1. cubic diamond (C), substitutional N dopant neighboring a substitutional Be dopant (N_C–Be_C), net charge +1, S = 1 spin state, roughly trigonal (C_3v): PBEsol on HSE06 geometries (remark: such values missed their lab check; not corrected for spin contamination) electron spin dipole-dipole part of the fine-structure parameter D 1509 MHz, absolute value of the rhombic ZFS parameter E (spin-spin part) 0.00 MHz